Computed values

formula & space group & theory & result \\
\hline
Ti4AuInN2 & P-6m2 & r2SCAN meta-GGA & lightness in the CIE L*a*b* color space 77; CIELAB a* 0.00; color parameter b* 1; metric chroma C*$_{ab}$ 1 \\
orthorhombic vanadium cobalt boride (V$_{3}$Co$_{4}$B$_{7}$) & #63 & r2SCAN meta-GGA & enthalpy of formation -0.48 eV atom⁻¹ \\